Formula, Theory, Remark, Result
"magnesium-doped GaN with a dopant concentration of 10^16 cm⁻³, grown at 1300 °C with anion share 1 and a hydrogen partial pressure of 10^0 bar", r2SCAN, "hydrogen from H2 or its compound with the anion, whichever gives it the lower chemical potential", Fermi level at 300 K 0.251 eV; acceptor level 0.218 eV
"ZnO doped to 10^16.5 cm⁻³ with lithium, grown at 800 °C in 10^−1 bar of hydrogen with the anion chemical potential a fraction 1 of the way from the anion-poor to the anion-rich limit, and subsequently annealed at 750 °C", r2SCAN, "hydrogen from H2 or its compound with the anion, whichever gives it the lower chemical potential", Fermi level at 300 K 0.233 eV; acceptor level 0.234 eV; supersaturation -1.44 eV
sample of GeO2 grown at 950 °C (anion share 1) with 10^19.8 Al and 10^17.8 Si dopant atoms per cubic centimeter, r2SCAN, -, Fermi level at 300 K 0.0182 eV; acceptor level 0.112 eV; log10 of the compensating charge per cm³ 13.1; log10 of the solubility per cm³ 20.38; supersaturation -0.185 eV